{"formula": "rhombohedral Al2 O3", "sg": "R-3, #148", "xc": "DFT (PBE)", "calculated band gap [eV]": 5.9, "observed": "Al2 O3 (α, R-3c): band gap = 8.8 eV (direct)"}
{"formula": "tetragonal Al1 In2 N6 Sc3", "sg": "P4mm, #99", "case": "neutral In-site vacancy (V_In) (site 2 of 2), 48-atom cell, from the pure elements", "xc": "MACE-MPA-0+D3(BJ) (machine-learned potential)", "formation energy [eV]": 3.2}
{"formula": "trigonal ordered Ga0.5In0.5As0.5Sb0.5", "sg": "P3m1, #156", "case": "(11-20) surface, 4.4 Å film", "xc": "DFT (PBE)", "surface energy [J/m²]": 0.3}
{"formula": "CuIn4", "sg": "Ccce", "case": "(110) surface, 11.0 Å film", "xc": "DFT (PBEsol)", "work function [eV]": 4.1}